PET-MAD-S 1.6 (machine-learned potential) predicts that Ta1 Ti1 W2 (P4/mmm) (1:1 superlattice) has a volume of 16.5 Å³/atom.